Calculated properties

Q: What does HSE06 ΔSCF on r2SCAN+rVV10 geometries give for a Zr atom (in C5H6OZr; bonded to O and 5 C, and to 3 O of the surface) of the adsorbed product of the step (O)2Zr(C5H5)(NMe2)* + H2O → (O)2Zr(C5H5)(OH)* + HNMe2 (earlier: ZrCp(NMe2)3 binds at O-H and loses NMe2 as HNMe2, then the grafted group loses NMe2 as HNMe2 to another O-H) on hydroxylated m-ZrO2(-111) at a bridging OH coverage of 4.5 nm⁻² (coverage 0.75 per nm²) (remark: its lab check passed, but had no case like this; the product may have lower forms; less sure for a transition metal in a compound)?
A: The ΔE_B(Zr 3d5/2) relative to the substrate line is -0.32 eV.